Fe2PtNiN [P4/mmm], at 10 GPa; HSE; total magnetic moment per atom 1.4 μB/atom